PBEsol predicts that LaCr₂SiGeC [P4mm] has a ρ_calc of 6.816 g cm⁻³, an average nearest-neighbor distance of 2.270 Å, a mean nearest-neighbour (NN) distance of silicon for a coordination number of 14 of 2.869 Å and a mean nearest-neighbour (NN) distance of germanium for a coordination number of 14 of 2.893 Å.
vdW-DF gives SrCaYAgSe4 [P2/m] a me* of 0.49 m0.
v2-sregTM gives the (100) Pd₁₃Ni₂ surface [P1̄] (9.3 Å thick layer) a net magnetization of 0.4 Bohr magnetons per atom.
LDA predicts that the (112̄0) HfNbCN surface [P3m1] (7.8 Å thick layer) has a workfunction of 3.7 eV.
WC predicts that a film with its surfaces parallel to the (110) planes of BaGa₂Al₄ (~9 Å thick, indexed on the ordered crystal's axes, outermost Ga replaced by In) (remark: doubtful) has a DOS within ~0.2 eV of EF of 0.376 states/eV per atom.
rVV10 gives a sheet of WMoVSe6 [Cm] (2 layers) a theoretical band gap of 0.0 eV.
HSE06 predicts that the (010) ordered CdS₀.₅Te₀.₅ surface [Pmc2₁] (22.5 Å thick layer) has a theoretical direct band gap of 1.427 eV.
HSEsol gives the (010) PbSn₅Te₆ surface [C2/m] (20.1 Å thick layer) an ionisation energy of 4.6 eV.
HSE06 gives a neutral P vacancy (site 1 of 5) in In3Ga5P5As3 [Pmm2] (32-atom cell) a theoretical largest spacing between adjacent energy levels near the Fermi level of 0.366 eV and a theoretical HOMO-LUMO gap of 0.000 eV.
r2SCAN gives the (100) surface of Y5P4S [I4/m] (8.8 Å film) an average nearest-neighbor distance of 2.733 Å, a z_max − z_min of the slab's atomic positions of 8.181 Å and a shortest interatomic distance d_min of 2.666 Å.
HSE06 gives RaMnSbF [P4/nmm] (remark: not the ground state; doubtful: it includes the strain energy of another functional's geometry) a formation energy from the elements of -1.8 eV per atom.
PBEsol gives the (10-10) surface of Hf6PdGa2 [P-62m] (13.5 Å film) a γ_surf of 2.1 J m⁻².
SevenNet-l3i5 (machine-learned potential) gives Pt substituting for Ag in Ag3NO3Se [R3c] (1 in 12) a ΔE_sub of 0.9 eV.
r²SCAN+rVV10 gives a neutral Fe vacancy in Ca3FeN3 [P63/m] (28-atom cell) a DOS within ~0.4 eV of EF of 0.198 states/eV per atom, a spin polarization ratio near the Fermi energy of 61.36 %, a total spin moment per cell of 0.155 μ_B and a largest atomic spin magnetic moment of 1.814 μ_B.
r2SCAN predicts that the (010) surface of CaH2PbO2Br2 [Cm] (9.7 Å film) has a conduction band minimum below the vacuum level of 2.5 eV.
optB88-vdW gives BaSr₃PBr₅ [Imm2] a me* of 0.45 m0.
PBEsol gives CaInClBr₂ [Cmcm] a minimum optical phonon frequency ω_min at the Γ point (imaginary modes negative) of 33.75 cm-1.
r²SCAN+D3(BJ) gives Ge substituting for As (site 2 of 2) in a sheet of As2O3 (1 in 8) (remark: doubtful) an ionisation energy of 6.1 eV.
HSE06 predicts that a 2D sheet of AgSeO₃ has a DOS within ~0.4 eV of EF of 0.260 states/eV per atom.
r²SCAN+rVV10 predicts that the Clᵢ⁰ defect in Na₂PbMnCl₆ [R3] (supercell of 30 atoms) has a total spin moment per cell of 14 μ_B and a largest atomic spin magnetic moment of 4.527 μ_B.
SG4 predicts that the Li_Mg defect in Mg₃Y₃Cu₂Ga [P6̄2m] (1 out of 9) has a DOS within ~0.4 eV of EF of 0.724 states/eV per atom.
PBEsol predicts that the Pb_Ta defect in Ba₂LaTaO₆ [R3̄] (1 out of 4) has a ΔE_sub of 9.2 eV.
HSE06 predicts that a neutral In-on-Mg antisite in MgIn2Se4 [Fd-3m] (28-atom cell) has a theoretical largest spacing between adjacent energy levels near the Fermi level of 1.185 eV and a theoretical HOMO-LUMO gap of 0.000 eV.
HSE06 gives LaInAl [P6̄m2] a DOS within ~0.2 eV of EF of 0.357 states/eV per atom and an avg. Fermi velocity vF of 6.858 10⁵ m/s.
HSE06 predicts that the (100) ZrCoCu₂ surface [I4/mmm] (5.4 Å thick layer) has a theoretical band gap of 0.0 eV.
SevenNet-0 (machine-learned potential) predicts that CsOsF₆ [R3̄m] has an average volume per atom of 20 Å^3/atom.
TASK predicts that the Br_Te defect in NaLiTe [Pnma] (1 out of 8) has a total spin moment per cell of 1.001 μ_B and a largest atomic spin magnetic moment of 0.015 μ_B.
r2SCAN gives Fe substituting for Cu in Cu2HgSiSe4 [Pmn21] (1 in 8) a theoretical largest spacing between adjacent energy levels near the Fermi level of 0.218 eV and a theoretical HOMO-LUMO gap of 0.000 eV.
PBEsol gives the Lu_Sr defect in LiSrP [P6̄m2] (1 out of 8) (remark: doubtful) a total spin moment per cell of 0.197 μ_B and a largest atomic spin magnetic moment of 0.043 μ_B.
r²SCAN+D3(BJ)-ATM predicts that the Ta_Nb defect in NbWMoS₆ [P3m1] (1 out of 4) (remark: doubtful: it includes the strain energy of another functional's geometry) has a ΔE_sub of 0.0 eV.
PBEsol gives the (110) surface of Co4Pt5Ni [P4/mmm] (3.8 Å film) a DOS within ~0.2 eV of EF of 1.532 states/eV per atom, a spin polarization ratio near the Fermi energy of -66.61 % and a largest atomic spin magnetic moment of 2.076 μ_B.
HSEsol gives the (100) surface of Nb2WMo6 [C2/m] (18.2 Å film) a theoretical band gap of 0.0 eV.